We ran LAK on r2SCAN geometries on an O atom (neighbours Ga at 1.90 Å (which has 3 O), Ga at 1.93 Å (5 O), Zn at 2.12 Å (4 O), Ga at 2.14 Å (5 O); 3.04 Å from the defect) at an O vacancy holding one H (charge 0; as H on metal; the missing O was bonded to 2 Ga and 2 Zn; nearest metals Ga at 1.8 Å, Ga at 2.0 Å, Zn at 2.1 Å, Zn at 2.7 Å and Zn at 2.8 Å) in gallium zinc oxide (amorphous, 2 Ga per 1 Zn) (remark: not checked against measurements; a learned potential made the glass; this form is never the stable one in HSE06) and found that its ¹⁷O isotropic hfcc is -85.0 MHz, its smallest-magnitude principal value of the ¹⁷O hyperfine tensor is -72.0 MHz, its principal value of A(¹⁷O) with the second-largest magnitude is -72.0 MHz and its ¹⁷O hyperfine principal value (largest in magnitude) is -110 MHz.
When an O atom (neighbours Ga at 1.86 Å (which has 4 O), Ga at 1.87 Å (3 O), Ga at 2.04 Å (4 O); 2.04 Å from the defect) at an O vacancy holding one H (charge 0; as H on metal; the missing O was bonded to 2 Ga and 1 Zn; nearest metals Ga at 1.7 Å, Zn at 2.0 Å, Ga at 2.3 Å, Zn at 3.0 Å and Zn at 3.4 Å) in amorphous InGaZnO4 of low density (5.24 g/cm³) is calculated with LAK on r2SCAN geometries (remark: not checked against measurements; a learned potential made the glass; it may ionize in a larger cell; this form is never the stable one in HSE06), the ¹⁷O isotropic hfcc is -54.4 MHz, the smallest-magnitude principal value of the ¹⁷O hyperfine tensor is -41.5 MHz, the principal value of A(¹⁷O) with the second-largest magnitude is -41.7 MHz and the ¹⁷O hyperfine principal value (largest in magnitude) is -79.8 MHz.
We ran r2SCAN meta-GGA on an O atom (neighbours Ga at 2.01 Å (which has 5 O), Ga at 2.07 Å (4 O), Ga at 2.11 Å (3 O), In at 2.17 Å (6 O); 2.64 Å from the defect) at an O vacancy holding one H (charge 0; as H on metal; the missing O was bonded to 3 Ga; nearest metals Ga at 1.6 Å, Ga at 1.9 Å, Ga at 2.3 Å, In at 3.3 Å and In at 3.7 Å) in amorphous In-Ga oxide (In:Ga = 1:2) (remark: not checked against measurements; a learned potential made the glass; it may ionize in a larger cell; this form is never the stable one in HSE06) and found that its ¹⁷O isotropic hfcc is -140 MHz, its smallest-magnitude principal value of the ¹⁷O hyperfine tensor is -122 MHz, its principal value of A(¹⁷O) with the second-largest magnitude is -122 MHz and its ¹⁷O hyperfine principal value (largest in magnitude) is -175 MHz.
We ran r2SCAN meta-GGA on an O atom (neighbours In at 2.13 Å (which has 5 O), In at 2.20 Å (4 O), In at 2.23 Å (6 O), In at 2.36 Å (6 O); 3.44 Å from the defect) at an O vacancy holding one H (charge 0; as H on metal; the missing O was bonded to 4 In; nearest metals In at 1.9 Å, In at 2.0 Å, In at 2.5 Å, In at 2.9 Å and In at 4.1 Å) in amorphous indium gallium zinc oxide with an atomic ratio of In:Ga:Zn = 10:1:1 (remark: not checked against measurements; a learned potential made the glass; it may ionize in a larger cell; this form is never the stable one in HSE06) and found that its ¹⁷O isotropic hfcc is -52.4 MHz, its smallest-magnitude principal value of the ¹⁷O hyperfine tensor is -44.0 MHz, its principal value of A(¹⁷O) with the second-largest magnitude is -44.0 MHz and its ¹⁷O hyperfine principal value (largest in magnitude) is -69.1 MHz.
When an O atom (neighbours Ga at 1.89 Å (which has 4 O), In at 2.23 Å (4 O), In at 2.26 Å (5 O), In at 2.46 Å (5 O); 3.45 Å from the defect) at an O vacancy holding one H (charge 0; as H on metal; the missing O was bonded to 2 In and 1 Ga; nearest metals Ga at 2.0 Å, In at 2.1 Å, In at 2.2 Å, In at 3.2 Å and Zn at 3.3 Å) in amorphous indium gallium zinc oxide with an atomic ratio of In:Ga:Zn = 1:2:1 is calculated with HSE06 on r2SCAN geometries (remark: not checked against measurements; a learned potential made the glass; it may ionize in a larger cell; this form is never the stable one in HSE06), the ¹⁷O isotropic hfcc is -189 MHz, the smallest-magnitude principal value of the ¹⁷O hyperfine tensor is -171 MHz, the principal value of A(¹⁷O) with the second-largest magnitude is -173 MHz and the ¹⁷O hyperfine principal value (largest in magnitude) is -223 MHz.
We ran HSE06 on r2SCAN geometries on an O atom (neighbours In at 2.09 Å (which has 5 O), In at 2.09 Å (4 O), In at 2.20 Å (6 O), Zn at 2.21 Å (5 O); 2.74 Å from the defect) at an O vacancy with one H 2.3 Å away (charge 0; as H on metal; the missing O was bonded to 3 In and 1 Zn; the metals nearest to the vacant site are In at 1.9 Å, In at 2.0 Å, In at 2.7 Å, Zn at 2.7 Å and In at 3.4 Å) in amorphous indium gallium zinc oxide with an atomic ratio of In:Ga:Zn = 5:1:3 (remark: not checked against measurements; a learned potential made the glass; the structure isn't a minimum in HSE06; this form is never the stable one in HSE06) and found that its ¹⁷O isotropic hfcc is -36.6 MHz, its smallest-magnitude principal value of the ¹⁷O hyperfine tensor is -27.0 MHz, its principal value of A(¹⁷O) with the second-largest magnitude is -27.1 MHz and its ¹⁷O hyperfine principal value (largest in magnitude) is -55.7 MHz.